Simulation summary

Within r2SCAN, RbLiIn₂O₄ (R3̄m, no. 166) is found to have an E_form of -1.82 eV atom⁻¹.
YNi₂B₂C (I4/mmm, no. 139) was studied in r2SCAN, where its mass density equals 6.18 g/cc, its cohesive energy equals 6.13 eV atom⁻¹ and its D(EF) equals 0.55 per eV per atom.
a (112)-oriented LaPtGe surface (I4₁md, no. 109) was studied in PBE, where its γ_surf equals 0.89 J m⁻².
Within r2SCAN, Sr₂GdAlO₅ (Fmmm, no. 69) is found to have a net magnetic moment μ of 0.00 μ_B/atom.
ZrGa₂ (P4/nmm, no. 129) was studied in r2SCAN, where its G-modulus equals 54 GPa and its Young's modulus of elasticity equals 140 GPa.
Within r2SCAN+rVV10, LaRhGe (Pmmn, no. 59) (NM calculation) is found to have a mass density of 8.02 g/cc, a cohesive energy of 5.66 eV atom⁻¹ and a D(EF) of 0.465 per eV per atom.
GaAs: GaAs with 2 N and 1 O added, and 1 As removed, in charge state +1, structure ec0346 was studied in our DFT code (PBEsol), where its net change in energy since the start equals 0.08 eV.
Within VASP (PBEsol), zinc-doped GaSb with a dopant concentration of 10^18.16 cm⁻³, grown at 400 °C and anion share 0.62 (remark: in holes, at the solubility limit) is found to have a log₁₀(doping limit/cm⁻³) of 20.52.